First-principles data

UIr2 [Fd-3m] | optPBE-vdW | density of electronic states g(E) within roughly 0.2 eV on either side of the Fermi level 1.742 states/eV per atom | degree of spin polarisation around E_F 39.85 % | maximum spin magnetic moment on a single atom 1.565 μ_B
TaCo4Cu [F-43m] | r²SCAN | density of electronic states g(E) within roughly 0.2 eV on either side of the Fermi level 1.059 states/eV per atom | degree of spin polarisation around E_F -55.09 % | maximum spin magnetic moment on a single atom 1.484 μ_B
intermetallic CoCu [P-3m1, No. 164], P = 10 GPa | r²SCAN | density of electronic states g(E) within roughly 0.2 eV on either side of the Fermi level 0.575 states/eV per atom | degree of spin polarisation around E_F -54.43 % | maximum spin magnetic moment on a single atom 1.825 μ_B
calcium zinc nitride Ca6Zn2N [Fm-3m, No. 225], constrained to the Ca6Mg2N lattice | BEEF-vdW (remark: doubtful) | density of electronic states g(E) within roughly 0.2 eV on either side of the Fermi level 0.830 states/eV per atom
barium strontium rhodium germanide BaSrRhGe [R3m, No. 160] | LAK | density of electronic states g(E) within roughly 0.2 eV on either side of the Fermi level 0.883 states/eV per atom | avg. Fermi velocity v_F 2.804 10⁵ m/s
NbHfSe2Te2 [C2/m, No. 12], +1% biaxial strain parallel to (100) | rev-vdW-DF2 | density of electronic states g(E) within roughly 0.2 eV on either side of the Fermi level 0.509 states/eV per atom | strain energy 1.655 meV/atom | avg. in-plane stress (+ = tension) 1.074 GPa
Zn4Sb2S [I4/mmm, No. 139] | N12 | density of electronic states g(E) within roughly 0.2 eV on either side of the Fermi level 0.357 states/eV per atom
Er2Pt2In [P4/mbm] | PBEsol | density of electronic states g(E) within roughly 0.2 eV on either side of the Fermi level 2.681 states/eV per atom | degree of spin polarisation around E_F -72.61 % | maximum spin magnetic moment on a single atom 2.560 μ_B
3R-TaS2 [R3m, No. 160], (0001) biaxial strain, ε_∥ = +1%, ε_⊥ = 0 | r2SCAN+rVV10 | density of electronic states g(E) within roughly 0.2 eV on either side of the Fermi level 0.770 states/eV per atom | avg. Fermi velocity v_F 2.608 10⁵ m/s
intermetallic WMo2Ni [P4/mmm, No. 123] | r2SCAN-L | density of electronic states g(E) within roughly 0.2 eV on either side of the Fermi level 0.845 states/eV per atom | avg. Fermi velocity v_F 4.971 10⁵ m/s
intermetallic LiLaPd [P-62m, No. 189] | r²SCAN | density of electronic states g(E) within roughly 0.2 eV on either side of the Fermi level 0.543 states/eV per atom
MoFe4Au [F-43m] | r²SCAN (remark: doubtful) | density of electronic states g(E) within roughly 0.2 eV on either side of the Fermi level 0.734 states/eV per atom | degree of spin polarisation around E_F -24.05 % | maximum spin magnetic moment on a single atom 2.541 μ_B